Calculated properties

Within PBEsol (partly with r²SCAN force constants) + T-matrix and Boltzmann transport, Gd(Si) in 4H-SiC (4H, Si(k) site, q = -1, free-carrier scattering neglected, directionally averaged) (remark: the same calculation in r2SCAN missed its lab check on dopants that give free carriers; the defect's scattering is probably a little low; from a small supercell, whose images affect the defect strongly) is found to have a lattice thermal conductivity at 300 K (1e17 defects/cm³) of 421 W/(m K), a lattice thermal conductivity at 300 K (1e18 defects/cm³) of 394 W/(m K), a lattice thermal conductivity at 300 K (1e19 defects/cm³) of 289 W/(m K) and a lattice thermal conductivity at 300 K (1e20 defects/cm³) of 125 W/(m K).
A Si atom (bonded to 1 O at 1.63 Å and 3 C at 1.88 to 1.89 Å; 0.7 Å into the 4H-SiC from the interface at the Si face (0001) of 4H-SiC) in a stack of SiO2 on 4H-SiC(0001) and (000-1) (model 2) was studied in r²SCAN ΔSCF on HSE06 geometries (remark: atoms' shifts narrowly missed their lab check; one small model of the interface; the frozen core made Si's shifts 12% too large in test molecules), where its core-level Si 2p binding-energy shift (relative to the mean line inside the 4H-SiC) equals 0.66 eV.
An O atom (bonded to H and P; donating an H bond to O; O-P 1.55 Å) of intact adsorbed BuPO3H2 on hydroxylated monoclinic HfO2(-111) surface (2.3 terminal OH/nm², 2.3 bridging OH/nm²) (0.76 nm⁻² coverage) was studied in PBEsol ΔSCF on r²SCAN+rVV10 geometries (remark: not checked against measurements; at best metastable, as a reacted form is lower), where its core-level O 1s binding-energy shift (relative to O bonded to H and P in gaseous BuPO3H2) equals -2.10 eV.
Within RPBE//rev-vdW-DF2, Al(CH3)3Cl* → Al(CH3)3* + Cl* on the Al-terminated θ-CuAl2(001) surface (remark: no saddle, as the path falls straight to the products) is found to have an energy of the proposed path's top above the adsorbed reactant of 0.54 eV.
an O vacancy near the interface of La-doped HfO2/SiO2 on Si(001) (0.2 Å into the amorphous HfO2 from interface 2, the first interface of SiO2 with HfO2, total charge 0, reaction: the O vacancy + H2 → 2 H on its cations) was studied in r2SCAN (remark: one path at one site in one model; the bonds that change differ from those named; only H's modes are counted; not checked against measurements), where its zero-point correction to the forward barrier (with hydrogen) equals -0.113 eV, its zero-point correction to the forward barrier (with deuterium) equals -0.080 eV, its zero-point correction to the reverse barrier (with hydrogen) equals -0.134 eV, its zero-point correction to the reverse barrier (with deuterium) equals -0.095 eV, its zero-point correction to the reaction energy (with hydrogen) equals 0.021 eV and its zero-point correction to the reaction energy (with deuterium) equals 0.015 eV.
Within r²SCAN+rVV10, the reaction Si-O + H2O → Si-OH + H-O of one molecule with one Si-O bond in porous OSG (SiCOH) network of composition Si27C18O45H54 with three Si atoms for every two methyl groups (transition state for one 1.61 Å Si–O bond chosen for a low TS energy, attacked Si bonded to 4 O, leaving O bonded to 2 Si with a bond angle of 133°) (remark: the glass is a bond-switching model) is found to have an imaginary wavenumber with the rest of the glass held still of 646 cm-1, a distance from the attacked Si to the leaving O of 1.81 Å, a distance from the attacked Si to the molecule's O of 1.82 Å, a distance from the molecule's O to the transferred H of 1.35 Å and a distance from the leaving O to the transferred H of 1.10 Å.
The Ge(Si)–V(N) complex in beta-Si3N4 (charge -2, spin 1/2, on the N site with 3 Si at a mean 1.74 Å, about Cs symmetry, nucleus: N with 3 Si at 1.73 to 1.74 Å, 3.52 Å from the atom with the most spin, mean of 2 alike) was studied in HSE06, where its principal ¹⁴N hyperfine value (smallest in size) equals 1.10 MHz, its principal ¹⁴N hyperfine value (middle in size) equals 1.14 MHz, its principal ¹⁴N hyperfine value (largest in size) equals 2.31 MHz and its core-polarization part of the isotropic ¹⁴N hyperfine coupling equals -0.29 MHz.
Within PW6B95-D3(BJ)//ωB97X-D3(BJ), the gas-phase reaction Hf(CH3)2Cp2 + Si(OH)(OSiH3)3 → Hf(OSi(OSiH3)3)(CH3)Cp2 + CH4 (second reactant: a molecular model of a lone silanol; surface modeled: silica) (remark: not checked against measurements) is found to have an activation enthalpy at 298 K (from separated reactants, singlet path) of -8.8 kJ/mol.
Within harmonic transition-state theory on r²SCAN+rVV10//rev-vdW-DF2, SiI2N(C(CH3)(NCH3))(CH3)* → SiIN(C(CH3)(NCH3))(CH3)* + I* on the Ni-terminated δ-Ni2Si(100) surface (b < a < c) (remark: the same calculation in rev-vdW-DF2 missed its lab check on barriers) is found to have a log10 of the forward rate constant in s⁻¹ (200 °C) of 11.6, a log10 of the forward rate constant in s⁻¹ (300 °C) of 11.8 and a log10 of the forward rate constant in s⁻¹ (400 °C) of 11.9.
Within r2SCAN, an H atom (of a hydroxyl; nearest O at 0.969 and 2.43 Å; its O has Ga at 2.08 Å (which has 6 O), Ga at 2.09 Å (6 O), In at 2.26 Å (4 O)) at interstitial H (charge -1; as a hydroxyl; nearest metals Ga at 2.3 Å, Ga at 2.5 Å, In at 2.7 Å, Ga at 2.9 Å and In at 3.1 Å) in amorphous InGaO_x (In/Ga = 1/2) (remark: such values missed their lab check, which had only other elements; a learned potential made the glass; metals trap two of the electrons, and in HSE06 such forms are almost never as stable as charge +1) is found to have a quadrupole coupling C_Q of ²H of 0.293 MHz and a field-gradient asymmetry η of 0.01.
Within r²SCAN+rVV10, a Pca2_1 Hf0.5Zr0.5O2 (101) slab in vacuum (8 cation layers) (P ∥ c, alt. Hf/Zr planes, F⁻ ads. on (+) face, O swapped for F on (−) face, 1 each per 37 Å²) (remark: not checked against measurements) is found to have an effective coordination number in cation layer 7 (counted from the polarization's positive face) of 6.6 and an effective coordination number in cation layer 8 (counted from the polarization's positive face) of 5.1.
The reaction RuCp2 → Ru(C5H5)* + C5H5* (dissociative adsorption) on Pt(111), with a quarter layer of O in fcc hollows (2×2) (1.07 nm² cell) was studied in r²SCAN+rVV10 (remark: this method missed its lab check on barriers; a lower path may exist; its electronic state is in doubt), where its activation barrier (from the adsorbed state) equals 0.55 eV, its transition-state energy (relative to the separated reactants) equals -0.36 eV, its reverse barrier equals 0.39 eV and its overall barrier (largest rise from any state to a later one) equals 0.55 eV.